First-principles data

With rev-vdW-DF2, we obtain for an ordered monolayer of the carboxylic acid C12H22O2 (R-COOH → RCOO* + ½ H2, R = undec-10-enyl) on bare Cu(111) substrate (molecules packed at 5.21 per nm², 2 to a cell) (remark: this kind of calculation missed its lab check) a monolayer thickness (top atom of the uncoated surface to top atom of the molecules, excluding H) of 15.1 angstrom.